DFT results

Formula  Space group  Method  Average of the 12 shortest interatomic distances from the Na site [Å]
Na2Li4Ac2BiSb3  Cm  HSE  3.183
H1 Na1 Se1  No. 9  GGA-PBEsol  3.343